crystal, system, functional, remark, log10 of the uptake rate on nitrided Si over that on SiO2 (250 °C), log10 of the uptake rate on nitrided Si over that on SiO2 (400 °C), log10 of the uptake rate on nitrided Si over that on SiO2 (550 °C)
"Si(100)-(2×1), with one NH2 and one H on each dimer, and every NH2 on the same side of the row versus amorphous SiO2 with 4.1 OH per nm²", "initial uptake of MoOCl4 with no inhibitor, p_precursor = 10 Pa", transition-state theory on optB88-vdW//r2SCAN+rVV10 (no better than guessing on published processes), "r2SCAN+rVV10 missed its lab check on sticking probabilities; first steps on ideal surfaces, not a film's selectivity; one patch of a glass that a learned potential made; the slab has a lower form; this approach missed its lab check on selectivity", 1.1, 1.7, 1.8